DFT results

When S segregant at the Σ11 (113)[1-10] STGB in fcc Rh (one solute atom per 0.84 nm²) is calculated with r²SCAN (remark: not checked against measurements), the ΔE_seg,FS from substitutional bulk Rh, minimum-energy site on either fracture surface, negative if bound is -3.72 eV.